First-principles data

compound & space group & case & method & remark & static permittivity \\
\hline
Rb2TaSCl5 & I4mm & - & DFT-PBEsol & - & 8.1 \\
Cs2LiAlCl6 & Fm-3m & external pressure of 1 GPa & DFT-PBEsol & - & 11.3 \\
MgLi2SiSe4 & I-42m & - & DFT-PBEsol & - & 7.6 \\
RbMgCuSe2 & Cmme & - & DFT-PBEsol & - & 10.4 \\
CaInO2I & C2/m & - & DFT-PBEsol & - & 10.4 \\
CaInO6I & P312 & - & DFT-r2SCAN & - & 9.2 \\
Sc5Ga3N8 & Immm & - & DFT-PBEsol & doubtful & 137.8 \\
In2SnTeO8 & Cmmm & - & DFT-PBEsol & doubtful & 13.4 \\